DFT results

| Formula | Symmetry | Case | Method | Remark | Result | measured |
|---|---|---|---|---|---|---|
| Pb2SnS2Se | Imm2 | +3% biaxial strain in the (001) plane | GGA-PBEsol | - | energy relative to the unstrained cell 13.85 meV/atom; mean in-plane stress, positive in tension 2.817 GPa | - |
| ordered PbS<sub>0.5</sub>Se<sub>0.5</sub> | P4/mmm | under uniaxial strain of +1% in the [001] direction | GGA-PBEsol | - | lattice constant a 4.245 Å; lattice constant c 6.064 Å; density 7.985 g/cm³; mean distance to the nearest neighbour 3.002 Å; shortest distance from S to its first shell of neighbours 3.002 Å; longest distance from S to its first shell of neighbours 3.032 Å | - |
| Ga1 N3 Sc2 | I4/mmm | at the lattice parameters of Sc<sub>2</sub>InN<sub>3</sub> | SevenNet-l3i5 (machine-learned potential) | - | elastic constant C44 121.5 GPa; Poisson's ratio (Hill average) 0.234; longitudinal speed of sound in a polycrystal 7.375 km/s; transverse speed of sound in a polycrystal 4.344 km/s; elastic Debye temperature 625.5 K | - |
| GeS2 | - | sheet, -1.5% uniaxial strain in its plane, at right angles to a shortest lattice vector | vdW-DF-cx | - | ionization potential 5.2 eV | - |
| Al1 Ga1 In1 Sb3 | Pmm2 | - | SCAN | doubtful: the gap is so narrow that the bands may be inverted | hole mass (harmonic mean over directions) 0.058 m_e | - |
| ordered Ge<sub>0.875</sub>Si<sub>0.125</sub> | R3 | - | DFT-LDA | - | volume 20 Å³/atom | - |
| Zr3TiO8 | Pmm2 | - | DFT-LDA | doubtful: it includes the strain energy of another functional's geometry | formation energy -3.6 eV/atom | - |
| Te4 Ti5 | I4/m | external pressure of 4 GPa | GGA-PBE | - | lattice constant a 10.05 Å; lattice constant c 3.650 Å; density 6.754 g/cm³; mean distance to the nearest neighbour 2.763 Å; shortest distance from Ti to its first shell of neighbours 2.745 Å; longest distance from Ti to its first shell of neighbours 2.914 Å | Te4 Ti5 (Te4 Ti5 type, I4/m) at ambient pressure: a = 10.16, c = 3.77 Å |
| Ag3 Au1 | P6<sub>3</sub>/mmc | - | EAM (force field) | - | volume 17 Å³/atom | - |
| D022 VNi3 | I4/mmm | +1% uniaxial strain along [001] | MEAM (force field) | - | energy relative to the unstrained cell 0.986 meV/atom; uniaxial stress, positive in tension 2.717 GPa | - |
| Ga1 In2 K1 | F-43m | - | WC | without LO-TO splitting | highest zone-center phonon 169 cm-1 | - |
| Fe1 H1 Se2 | Cmcm | - | DFT-LDA | doubtful | formation energy -0.1 eV/atom | - |